TiMoS4 [P-1] / vdW-DF / electronic DOS in a window of about ±0.4 eV centered on the Fermi energy 0.622 states/eV per atom
rhombohedral elemental antimony [R-3m, rhombohedral], (10-11) face, film thickness 18.0 Å / PBE / specific surface energy 0.32 J/m2